Mg₂Ga₂Te₅ (P3̄m1); HSE; calculated minimum direct band gap: 0.77 eV